compound & case & theory & remark & result \\
\hline
amorphous gallium-zinc oxide (1:2 Ga:Zn) & O atom (bonded to 4 Zn; 3.02 Å from the defect) at interstitial H (charge -1; as H on metal; nearest metals Ga at 1.6 Å, Zn at 1.7 Å, Zn at 2.8 Å, Ga at 3.1 Å and Zn at 3.4 Å) & r2SCAN & not checked against measurements; a learned potential made the glass; usually not the lowest form at this charge; includes a lasting rearrangement of the glass; without the cell's charged background, about 0.2 eV higher per unit of positive charge; with the core hole its sign may differ & O 1s XPS binding energy shift (initial-state approximation) referenced to the mean of all O sites in the defect-free film -0.32 eV; defect-induced initial-state shift in the O 1s binding energy of the same atom -0.12 eV \\
reaction Ru(CH3C(CH)CHC(CH2)CH3)* → Ru* + CH3C(CH)CHC(CH2)CH3* on Ru(10-15) precovered with 13.3 O per nm² & 1.35 nm² surface supercell & rev-vdW-DF2 & this method puts whole depositions too far uphill; the layer rearranges into a higher form than its reference, and a lower one may exist; the search may have missed a lower arrangement of the layer & ΔE$_{r}$ (each adsorbed species calculated separately) 0.50 eV \\